DFT results

According to DFT (PBEsol), neutral Ni_Co (site 2 of 2) in AlCo2Ni (I-4m2, No. 119) (32-atom supercell) has an electronic density of states near the Fermi level (within about 0.4 eV) of 1.029 states/eV per atom, a spin polarization near the Fermi level of -49.91 %, a total spin moment per cell of 20.29 Bohr magnetons and a maximum site-projected spin moment of 1.471 Bohr magnetons.
At the DFT (r2SCAN) level, PtAgGa2 (Pmc21) shows a volume per atom of 16.8 Å3/atom.
According to PET-OMat-S (machine-learned potential), Ag2Ir2Ni3Pt9 (I4/mmm, No. 139) has a Voigt–Reuss–Hill shear modulus of 72.52 GPa, a Hill-averaged Young's modulus of 195.1 GPa, a largest normal-mode wavenumber at the simulation cell's Brillouin-zone center of 210.2 1/cm, an enthalpy of mixing ΔH_mix from the P4/mmm end members IrNi6Ag and IrPt6Ag of -40.65 meV per atom, a Poisson's ratio (Voigt–Reuss–Hill average) of 0.345 and a polycrystalline longitudinal sound velocity of 4.161 km/s.
At the TM level, the (100) surface of InGa4As2Sb3 (I-4m2) (6.4 Å film) (remark: doubtful) shows a work function φ of 4.60 eV.
At the hybrid DFT (HSE06) level, a neutral As vacancy in BaGeAs2O8 (C2/m) (36-atom cell, from the pure elements) (remark: doubtful: two programs disagree under PBEsol) shows an E_form of 9.47 eV.
At the PBEsol+U level, Se_Te in Ag2S3SnTeZn (P1, No. 1) (sublattice concentration 1/4) shows a computed electronic gap between occupied and empty levels of 0.000 eV.
According to r2SCAN+rVV10, MnAu5Al (P4/mmm) has an electronic density of states near the Fermi level (within about 0.4 eV) of 0.300 states/eV per atom and a maximum site-projected spin moment of 4.494 Bohr magnetons.
According to DFT (r2SCAN), Ga3AlP2SbAs (P1) has a volume per atom of 22.9 Å3/atom.